Computed values

compound, symmetry, system, experiment, functional, remark, result
GaAl₃O₆, R3, neutral v_Ga, -, r2SCAN meta-GGA, -, net magnetic moment of the vacancy supercell relative to the pristine supercell 3 Bohr magnetons
TiInB, P-6m2, (0001) surface, -, DFT (PBEsol), -, electron work function 4.12 eV
K3WAsSe3, Pnma, -, -, HSE06 hybrid DFT, -, computed min. direct gap 1.93 eV; computed E_gap with SO coupling 1.90 eV
(011̄2) TiTaMo surface, P3m1, -, -, r2SCAN meta-GGA, -, surface formation energy 2.64 J m-2
NaTaW₂N₄, P6₃/mmc, -, -, r²SCAN+rVV10, -, ρ_calc 12.38 g cm⁻³; crystal binding energy relative to isolated atoms 6.58 eV atom⁻¹; N(EF) 0.073 per eV per atom
Ca₁₂Si₃O₁₆(OH)₄, P2₁2₁2, -, -, r2SCAN meta-GGA, -, computed min. direct gap 4.75 eV
tetragonal germanium oxide, -, -, -, r2SCAN meta-GGA, -, shallow-donor binding energy in the hydrogenic effective-mass approximation 26.7 meV; effective donor Bohr radius aD 21.0 Å; ε_static (point-charge screening) 12.8
BaTa5Ru4, P4/nmm, -, -, r2SCAN meta-GGA, -, ΔEf -0.23 eV atom⁻¹
potassium bismuthate, P6₃22, -, KBiO3 (phase not stated): band gap = 2.04 eV, HSE06 hybrid DFT, -, computed min. direct gap 2.77 eV; computed E_gap with SO coupling 2.75 eV
Ac3GeN, Pm-3m, (211) surface, -, r2SCAN meta-GGA, perhaps lowered by a distortion, surface formation energy 0.56 J m-2
Cu2ZnSiTe4, I-4, -, -, r²SCAN+rVV10, -, average volume per atom 26.2 A^3/atom
BaSbF₇, P1̄, -, -, HSE06 hybrid DFT, -, computed band gap 5.67 eV
Sr₃SnSe₄, I4̄3m, -, -, G0W0 from r²SCAN (with r²SCAN's spin-orbit coupling added), -, "computed minimum direct band gap (G0W0+SOC) 3.20 eV; computed ΔEg (direct minus fundamental, SOC-corrected G0W0) 0.00 eV"
(101̄0) ScGa₃ surface, P6₃/mmc, -, -, r2SCAN meta-GGA, -, electron work function 3.65 eV
RbScZr₂O₂N₂, R3m, -, -, r2SCAN meta-GGA, -, average volume per atom 13.4 A^3/atom
PbTiI₆, P3̄1c, -, -, r2SCAN meta-GGA, -, ε∞ (r2SCAN) 7.37
BaPdSi, P2₁3, -, -, DFT (PBEsol), -, ΔEf -0.78 eV atom⁻¹
Y₇Th₂C₃N₃F₆, P3m1, face: (0 1 5), -, r2SCAN meta-GGA, -, mean surface energy of the equilibrium morphology 0.62 J m-2; Wulff area fraction of the main facet family 60 %; flatness of the crystal's equilibrium form 3.35; degree of elongation of the equilibrium particle shape 1; particle sphericity from the Wulff construction 0.68; formation energy E_f of 5 nm NPs -2.324 eV atom⁻¹
Ta₂Nb₁₁Te₂₆, C2/c, -, -, r²SCAN+D4, -, average volume per atom 29.1 A^3/atom
CeMgV₂O₈, C2/m, -, -, HSE06 hybrid DFT, -, computed min. direct gap 3.68 eV; ρ_calc 3.96 g cm⁻³
hexagonal Ni₂In, P6₃/mmc, -, -, r2SCAN meta-GGA, -, ρ_calc 9.45 g cm⁻³; energy above the convex hull of competing phases 143 meV atom⁻¹; crystal binding energy relative to isolated atoms 3.89 eV atom⁻¹; N(EF) 0.49 per eV per atom
La₃Hf₄N₈, R3̄m, -, -, r2SCAN meta-GGA, -, ΔEf -1.72 eV atom⁻¹
Sr₂ThIr₈PbGe₆Si₂, P4mm, -, -, r2SCAN meta-GGA, -, K0 120 GPa
Sc2(CN2)3, R-3c, -, -, "r²SCAN with spin-orbit coupling, ΔSCF scaled to measurement", -, Bi³⁺ ¹S_0 → ³P_1 absorption energy 3.13 eV